Formula & Symmetry & System & Method & Remark & Result \\
\hline
Li2CdGeSe2Te2 & Fmm2 & +2% biaxial strain in the (010) plane, other dimensions held & r²SCAN & - & energy relative to the unstrained cell 4.830 meV/atom; mean in-plane stress, positive in tension 1.337 GPa \\
YTeBr & Pmmn & +2% biaxial strain in the (001) plane, other dimensions held & r2SCAN+D3(BJ) & - & energy relative to the unstrained cell 7.610 meV/atom; mean in-plane stress, positive in tension 1.675 GPa \\
In$_2$AlMg & I-4m2 & (001)-plane biaxial strain: +3%, cell clamped out of plane & HSE & doubtful & energy relative to the unstrained cell 13.99 meV/atom \\
Sn3PtS6Se2 & P3m1 & +2.4% uniaxial strain along [11-20], other dimensions held & PET-OMat-S+D3(BJ) (machine-learned potential) & - & energy relative to the unstrained cell 4.751 meV/atom; uniaxial stress, positive in tension 2.815 GPa \\
Cu & - & shear strain of +5.4% between the [001] and [110] directions & AM05 & doubtful & energy relative to the unstrained cell 9.732 meV/atom \\
pyrite-type SiN$_2$ & - & +1.5% strain applied along the [110] axis & GFN1-xTB (tight binding) & - & energy relative to the unstrained cell 3.329 meV/atom; uniaxial stress, positive in tension 9.147 GPa \\
double perovskite WZnBa$_2$O$_6$ & - & (110) plane strained biaxially by +2.4% & BLYP & - & energy relative to the unstrained cell 10.73 meV/atom; mean in-plane stress, positive in tension 4.722 GPa \\
Mg$_2$SrH$_6$ & P-31m & (11-20) plane strained biaxially by -0.75% & LDA & - & energy relative to the unstrained cell 0.273 meV/atom; mean in-plane stress, positive in tension -0.479 GPa \\
Bi2Se2IBr & Pm & +2.4% uniaxial strain along [001], other dimensions held & MACE-MPA-0+D3(BJ) (machine-learned potential) & - & energy relative to the unstrained cell 2.645 meV/atom; uniaxial stress, positive in tension 1.030 GPa \\
alpha-Li$_2$O & - & shear strain of +6.75% between the [001] and [110] directions & r2SCAN+D3(BJ) & - & energy relative to the unstrained cell 7.663 meV/atom; shear stress 4.682 GPa \\
Ag$_4$NaBr$_5$ & I4/mmm & (001) plane strained biaxially by +1.6% & MACE-MPA-0 (machine-learned potential) & - & energy relative to the unstrained cell 1.634 meV/atom; mean in-plane stress, positive in tension 0.599 GPa \\
HfSrO$_3$ & Cmcm & (001) plane strained biaxially by +1.5% & r2SCAN-L & - & energy relative to the unstrained cell 4.959 meV/atom; mean in-plane stress, positive in tension 4.346 GPa \\
WN$_2$ & Fd-3m & (001) plane strained biaxially by +1.2% & r²SCAN & - & energy relative to the unstrained cell 2.308 meV/atom; mean in-plane stress, positive in tension 1.256 GPa \\
IrRuMoO$_6$ & P3m1 & (0001) plane strained biaxially by -1% & PET-OMat-S (machine-learned potential) & - & energy relative to the unstrained cell 2.597 meV/atom; mean in-plane stress, positive in tension -4.180 GPa \\
chalcopyrite InAgSe$_2$ & - & (110) plane strained biaxially by +1.5% & optPBE-vdW & - & energy relative to the unstrained cell 2.475 meV/atom; mean in-plane stress, positive in tension 0.920 GPa \\
GaCaSr$_2$N$_3$ & P4/mmm & shear strain of +5.4% between the [110] and [001] directions & rev-vdW-DF2 & - & energy relative to the unstrained cell 5.651 meV/atom; shear stress 1.786 GPa \\